DFT results

optB88-vdW//r2SCAN+rVV10 predicts that MoF6 adsorbed on amorphous InGaZnO4 with 6.9 OH/nm² (1.16 nm² supercell) (remark: not checked against measurements; a lower, reacted state exists; includes a rearrangement of the surface; one patch of a glass that a learned potential made; the slab has a lower form) has a molecular ΔE_ads (negative for binding) of -1.97 eV.
transition-state theory on HSE06-D3(BJ)//r2SCAN+rVV10 predicts that the reaction Ru(tmm)(CO)3 → Ru(tmm)(CO)2* + CO (Ru(tmm)(CO)3 = tricarbonyl(trimethylenemethane)ruthenium) on bare a-HfO2 (surface cell area 1.19 nm², p = 10 Pa) (remark: not checked against measurements; one patch of a glass that a learned potential made) has an Arrhenius activation energy of the gaseous product's desorption step, 250 °C of 0.22 eV and a 250 °C desorption rate constant of the gaseous product, as log10(k/s⁻¹) of 12.9.
RPBE//r2SCAN+rVV10 gives (benzene)(1,3-cyclohexadiene)ruthenium adsorbed on distorted bare cubic TaN(100) surface (1.54 nm² supercell) (remark: not checked against measurements; a structure isn't fully relaxed; crowded by its periodic images; its electronic state is in doubt; the adsorbed molecule has a nearly broken bond; the ideal slab's distortion is peculiar to this cell) a molecular ΔE_ads (negative for binding) of 0.12 eV.
optB88-vdW//r2SCAN+rVV10 predicts that the reaction Ru(chd)(CO)2* + H2 → Ru(chd)(CO)2(H2) (which leaves the surface) on amorphous MoO3 with 4.1 OH per nm² (a model of molybdenum's native oxide), carrying the product of Ru(chd)(CO)3 → Ru(chd)(CO)2* + CO (1.46 nm² supercell) (remark: not checked against measurements; one patch of a glass that a learned potential made; the precursor's own reaction is doubtful) has a ΔE_rxn (separated reactants → separated products) of 1.56 eV.
transition-state theory on r2SCAN+rVV10 predicts that the reaction Ru(tmm)(CO)3 → C7H5O3Ru* + H* (by C-H scission; Ru(tmm)(CO)3 = tricarbonyl(trimethylenemethane)ruthenium) at a full inhibitor layer of aniline (bound by aniline → C6H6N* + ½ H2; 3.0 per nm²), less one molecule per cell, on clean rhodium (111) surface (surface cell area 0.99 nm², p = 10 Pa) (remark: not checked against measurements; assumes that the H is carried off; r2SCAN+rVV10's magnetism here may be an artefact; with estimated vibrations) has a log10(net TOF / s⁻¹) at 150 °C, without competing reactions of 1.3, a log10(net TOF / s⁻¹) at 250 °C, without competing reactions of 0.6 and a log10(net TOF / s⁻¹) at 350 °C, without competing reactions of 0.1.
r2SCAN+rVV10 predicts that the reaction [C2H5O]* + MoF6 → F* + [C2H5O]MoF5 at a full inhibitor layer of ethanol (bound by EtOH → C2H5O* + ½ H2; 6.7 per nm²) on clean tungsten (110) surface (1.48 nm² supercell) has a Bader net atomic charge of the reacting W at the saddle point of 0.29 e, a Bader net atomic charge of the reacting O at the saddle point of -1.18 e, a Bader net atomic charge of the reacting Mo at the saddle point of 2.14 e and a Bader net atomic charge of the reacting F at the saddle point of -0.70 e.
r2SCAN+rVV10 predicts that the reaction Ru(EtCp)2 → C14H17Ru* + H* (by C-H scission, on the surface's metal atoms; Ru(EtCp)2 = bis(ethylcyclopentadienyl)ruthenium) at a full inhibitor layer of octylphosphonic acid (bound by OctPO3H2 → PC8H18O3* + ½ H2; 5.0 per nm²) on pristine TiN(100) (1.78 nm² supercell) (remark: not checked against measurements; from a constrained structure, not a true saddle) has a ΔE_TS (vs. separated reactants) of 2.77 eV and a shift of the transition-state energy by the inhibitor, inhibited less uninhibited surface, each at its best site of 2.45 eV.
optB88-vdW//r2SCAN+rVV10 gives the reaction O-[C3H9Si]* + Ta(NtBu)(NMe2)3 → O-Ta(NtBu)(NMe2)2* + [C3H9Si]NMe2 (Ta(NtBu)(NMe2)3 = (tert-butylimido)tris(dimethylamido)tantalum) at a full inhibitor layer of (dimethylamino)trimethylsilane (bound by SiMe3(NMe2) + H* → SiC3H9* + C2H7N; 2.8 per nm²) on amorphous SiO2 with 4.1 OH/nm² (1.45 nm² supercell) (remark: not checked against measurements; one patch of a glass that a learned potential made; the slab has a lower form) a reaction energy before product desorption, relative to the separated reactants of 0.28 eV and a ΔE_rxn (separated reactants → separated products) of -0.26 eV.
transition-state theory on ωB97M-V//r2SCAN+rVV10 predicts that H2 adsorbed on hydroxylated monoclinic ZrO2(-111), with 4.5 bridging OH per nm², carrying the product of O-H* + Mo(MeCp)(CO)2(NO) → O-Mo(CO)2(NO)* + MeCpH (surface cell area 1.33 nm², p = 10 Pa) (remark: not checked against measurements; the reference surface relaxed to a lower form) has a log10 of the fractional coverage of physisorbed or chemisorbed intact molecules in equilibrium with the gas at 250 °C, not counting reactions of -6.9.
transition-state theory on optB88-vdW//r2SCAN+rVV10 gives the reaction [C3H4F3S]* + Ru(tmm)(CO)3 → [C3H4F3S]Ru(tmm)(CO)2* + CO (Ru(tmm)(CO)3 = tricarbonyl(trimethylenemethane)ruthenium) at a full inhibitor layer of CF3C2H4SH (bound by CF3C2H4SH → C3H4SF3* + ½ H2; 5.7 per nm²) on clean ruthenium (0001) surface (surface cell area 1.57 nm², p = 10 Pa) (remark: not checked against measurements; from a constrained structure, not a true saddle; its electronic state is in doubt; with estimated vibrations) a log10 k_fwd (k_fwd in s⁻¹, adsorbed reactant) at 250 °C of -80.0.
transition-state theory on r2SCAN+rVV10 predicts that (cyclopentadienyl)trimethoxohafnium adsorbed on a full inhibitor layer of acetylacetone (enol) (bound by Hacac → C5H7O2* + ½ H2; 2.7 per nm²), less one molecule per cell, on clean copper (111) surface (1.48 nm² supercell) (remark: not checked against measurements; the inhibitors move aside, over an unknown barrier; with estimated vibrations) has an Arrhenius E_a for molecular desorption at 250 °C of 0.90 eV, a log10 of the pre-exponential factor for molecular desorption in s⁻¹ at 250 °C of 20.9, a log10[k_des,mol (s⁻¹)] at 150 °C of 10.2 and a log10[k_des,mol (s⁻¹)] at 250 °C of 12.2.
RPBE//r2SCAN+rVV10 gives the reaction C5H9O* + H2 → C5H10O + H* at a full inhibitor layer of pivalic acid (bound by tBuCOOH → C5H9O* + O* + ½ H2; 2.6 per nm²) on bare Mo(110) (1.54 nm² cell) (remark: r2SCAN+rVV10 missed its lab check on layers' densities and losses) a reaction energy before product desorption, relative to the separated reactants of -0.17 eV, a ΔE_rxn (separated reactants → separated products) of 0.12 eV, a ΔE_r for non-interacting reactants going to non-interacting products, with the surface annealed of -0.05 eV and an E_des of the gaseous product of 0.29 eV.